We ran RPBE//rev-vdW-DF2 on the reaction Sc(Me-amd)Cp2(g) + 1/3 Si3H8(g) → ScSi(s) + 2 CpH(g) + C2H4(g) + 2 HCN(g) + 11/6 H2(g) (Me-amd: N,N'-dimethylacetamidinate) (remark: this method missed its lab check, putting depositions too far uphill) and found that its reaction energy without zero-point or thermal corrections is 5.06 eV, its reaction free energy at 200 °C with each gas at 1 bar is 0.85 eV, its reaction free energy at 300 °C with each gas at 1 bar is 0.09 eV and its reaction free energy at 400 °C with each gas at 1 bar is -0.68 eV.
We ran r²SCAN ΔSCF on a Ga atom (with a share of the trapped electrons; neighbours O at 1.90, 1.91 and 1.97 Å; nearest metal In at 2.93 Å; 3.04 Å from the defect) at interstitial H (charge -1; as a hydroxyl; nearest metals Ga at 2.4 Å, In at 2.7 Å, Ga at 3.0 Å, Ga at 3.3 Å and Ga at 3.4 Å) in amorphous In-Ga-Zn oxide (In:Ga:Zn = 1:4:1) (remark: not checked against measurements; a learned potential made the glass; metals trap two of the electrons, and in HSE06 such forms are almost never as stable as charge +1; includes a lasting rearrangement of the glass; without the cell's charged background, about 0.2 eV higher per unit of positive charge) and found that its E<sub>B</sub>(Ga 2p) − ⟨E<sub>B</sub>(Ga 2p, defect-free film)⟩ is -0.30 eV.
We ran r²SCAN+rVV10 on the reaction Hf-O + H2S → Hf-SH + H-O of one molecule with one Hf-O bond in amorphous HfSiO4 (at one 2.07 Å bond picked as typical, with the attacked Hf bonded to 6 O, and the leaving O to 1 Si and 2 Hf at angles of 100° and 141° to the bond, in the product) (remark: a learned potential made the glass; other bonds change too; the attacked bond doesn't fully break) and found that its leaving-group distance d(Hf–O_lg) at the attacked Hf is 2.21 Å, its r(Hf_attacked–S_molecule) is 2.52 Å, its r(S_mol···H_transferred) is 2.87 Å and its O···H distance (leaving atom to transferred atom) is 0.98 Å.
We ran r²SCAN+rVV10 on a Si atom (in Cl2Si; bonded to 2 Cl, and to 3 Pd of the surface) of reacted SiH2Cl2 (split into Cl2Si (on Pd) and 2 × H (on Pd)) on bare Pd(111) (coverage 0.95 per nm²) (remark: other products may be lower) and found that its min. Si-Cl bond distance is 2.06 Å, its distance from Si to its farthest bonded Cl neighbor is 2.09 Å, its shortest Si–Pd bond length to the surface is 2.25 Å, its longest adsorbate–surface Si–Pd bond is 2.61 Å and its z coordinate relative to the highest non-hydrogen atom of the slab without adsorbate is 1.8 Å.
We ran r²SCAN+rVV10 on CHF<sub>3</sub> on clean Al(111) (intact molecule, surface coverage 0.91 nm^-2) and found that its change in surface work function due to the adsorbate is 0.20 eV.
When solid Hf(C11H20N3)(iPr-guan)(NMe2)2 (C11H20N3 has SMILES CC(C)(C)n1ccn(C(C)(C)C)c1=[N-]) (molecular crystal, sp. gr. P212121, primitive cell with 4 formula units, hypothetical packing borrowed from the Ti analogue) is calculated with rev-vdW-DF2 (remark: this method missed its lab check on differences between like compounds; this functional's sublimation energies depend on the pseudopotentials), the electronic sublimation energy (no vibrational corrections) is 148.9 kJ/mol, the ΔH<sub>sub</sub>(298 K) estimated as ΔE<sub>static</sub> − 2RT is 143.9 kJ/mol, the cohesive energy of the crystal relative to unrelaxed molecules is 156.1 kJ/mol and the monomer relaxation energy E(optimized) − E(crystal geometry) is -7.2 kJ/mol.
When a nearest-neighbor S<sub>O</sub>–Zn<sub>Ga</sub> pair in beta-Ga<sub>2</sub>O<sub>3</sub> (lowest-energy configuration for each charge state) is calculated with DD-r²SCAN (remark: not checked against measurements), the P<sub>min</sub> (q = -1, E<sub>F</sub> at VBM), lowest principal value of the elastic dipole tensor P<sub>ij</sub> (P > 0 for expansion) is 13.4 eV, the middle eigenvalue of the elastic dipole tensor, charge state -1, E<sub>F</sub> at the valence band maximum (positive for lattice expansion) is 17.5 eV and the maximum eigenvalue of the elastic dipole tensor P<sub>ij</sub> for q = -1 and E<sub>F</sub> = E<sub>VBM</sub> (positive = expansive) is 19.3 eV.
When Ge(110), with one H on each top Ge atom, after adsorbing 1.5 HCl per nm² (1.36 nm² cell) is calculated with r²SCAN+rVV10 (remark: a rebuilt layer, which a real surface needn't reach), the mean net atomic charge (Bader) before modification, surface Ge that gains 1 added Cl neighbours is 0.31 e, the mean net atomic charge (Bader) after modification, surface Ge with 1 added Cl neighbours is 0.43 e, the d<sub>bb</sub>(Ge–Ge), mean over intact back bonds, before modification, surface Ge bonded to 1 added Cl is 2.433 Å and the average backbond length to Ge after the modification for surface Ge bound to 1 of the added Cl (intact backbonds only) is 2.427 Å.